orthorhombic Co2Si3Y3 in Cmcm, without spin polarization / r²SCAN / formation enthalpy: -0.70 eV per atom